First-principles data

r2SCAN on r2SCAN+rVV10 geometries run on ZrO2(-111) (monoclinic, clean surface), F atom (bonded to Cl) of intact adsorbed ClF3, adsorbed at a surface density of 0.75 × 10¹⁴ per cm² (remark: at best metastable, as a reacted form is lower) finished: F Bader charge (ground state) = -0.45 e
RPBE on r2SCAN geometries run on RhSi in Pnma, no. 62, osmium impurity atoms dissolved, chemical potentials bounded by the elemental phases or spontaneous vacancy formation, competing compounds not considered (remark: not checked against measurements) finished: activation energy for interstitial diffusion at equilibrium under Rh-rich conditions, referenced to the most stable site = 3.84 eV, activation energy for interstitial diffusion at equilibrium under Si-rich conditions, referenced to the most stable site = 5.43 eV
harmonic transition-state theory on r2SCAN+rVV10//rev-vdW-DF2 run on CH3CH2CH2_ads → CH3CHCH2_ads + H_ads on aluminum-terminated Ni2Al3(10-11) (remark: the same calculation in rev-vdW-DF2 missed its lab check on barriers) finished: log10 k_fwd (s⁻¹) at 200 °C = 2.2, log10 k_fwd (s⁻¹) at 300 °C = 4.1, log10 k_fwd (s⁻¹) at 400 °C = 5.4, common logarithm of the rate constant of the back reaction in s⁻¹ per site, at 300 °C and unit coverages = 2.0
optB88-vdW//rev-vdW-DF2 run on HCO adsorbed on a (211) iridium surface already carrying 1.6 ethylcyclopentadienyl ligands per square nanometer, slab cell with a surface area of 1.82 nm² (remark: the same calculation in rev-vdW-DF2 missed its lab check on clean surfaces; the clean surface's cell may differ in width) finished: ΔE_ads relative to the clean surface (positive = weaker adsorption) = -0.02 eV
r²SCAN run on PtAl in P2_13, no. 198, freestanding 4.88 nm thick membrane with (100) surface orientation, made, slab of 40 atomic layers ending in Al/Pt on each side, both truncated 0.92 Å above the next Al/Pt plane, 300 K, current flow along the in-plane <100> axis of lower conductance (remark: not checked against measurements) finished: width-normalized ballistic conductance at ΔEF = -0.2 eV = 19.2 G₀/nm, width-normalized ballistic conductance at ΔEF = -0.1 eV = 13.0 G₀/nm, width-normalized ballistic conductance at ΔEF = +0.1 eV = 9.72 G₀/nm, width-normalized ballistic conductance at ΔEF = +0.2 eV = 9.73 G₀/nm
HISS run on O vacancy with added H and NH2 near the interface of SiO2 on Si(001) (model 2), 0.8 Å on the silicon side of interface no. 1 (remark: one site in one model; a lower structure may be missing; not checked against measurements) finished: binding energy (positive if bound) relative to a free H atom and a free NH2 radical (charge 0 before and after) = 4.57 eV, binding energy (positive if bound) relative to a free H atom and a free NH2 radical (Fermi level at the VBM of Si) = 5.33 eV, binding energy (positive if bound) relative to a free H atom and a free NH2 radical (Fermi level at mid-gap of Si) = 4.57 eV, binding energy (positive if bound) relative to a free H atom and a free NH2 radical (Fermi level at the CBM of Si) = 4.57 eV
r2SCAN with semicore states run on amorphous-phase In2O3, O atom (bonded to 4 In at 2.10 to 2.37 Å), quenched, defect-free, sample ID 5 (remark: such values missed their lab check; a learned potential made the glass) finished: ¹⁷O QCC (C_Q) = 1.82 MHz
r²SCAN run on interstitial indium near the interface between amorphous Al2O3 and the underlying amorphous InGaZn4O7, 0.7 Å into the amorphous InGaZn4O7 from interface 2, bonded to 5 O at charge +3, bonded to 5 O at charge +1, Fermi level at the VBM of amorphous InGaZn4O7, against tetragonal In (remark: one site in one model; includes a wider rearrangement of the stack; the defect moves or rebonds away from this site; not converged with the cell's size; not checked against measurements) finished: ΔEf, charge state +3 = -4.60 eV
HISS run on F on O's site in amorphous Ga-Zn oxide (Ga:Zn = 1:1), mean over sites (remark: a learned potential made the glass; not checked against measurements; some of its traps are shallow in r2SCAN, and may ionise in a larger cell) finished: (−/+) transition level below the conduction band = 0.08 eV
DD-r2SCAN run on HfZrO4 in Pc, N on O's site, on the O site with 2 Hf + 1 Zr neighbours at a mean 2.11 Å, net spin 1 μB at charge +2 and 0 μB at charge +1, in a metastable form at charge +1 finished: (+/2+) double donor level above the valence band = 2.57 eV, (+/2+) double donor level below the conduction band = 3.76 eV
r²SCAN run on TiSi in Pnma, no. 62, Mn-on-Ti substitution (remark: not checked against measurements) finished: solution energy of Mn relative to bulk Mn and bulk Ti = 1.69 eV
harmonic transition-state theory on rev-vdW-DF2 run on the reaction SiH2I2* → SiH2I* + I* on Si-terminated TaSi2(10-12) precovered with 7.9 CH3 per nm², 1.53 nm² cell (remark: this method missed its lab check on clean surfaces' barriers; the layer has a lower arrangement that the search missed; the surface itself rearranges; a lower path, on which other bonds change too, may exist; the barrier may be too low, as DFT didn't follow the whole path) finished: log₁₀ of the reaction probability per gas-surface collision at 300 °C, without blocking by the layer = -18.4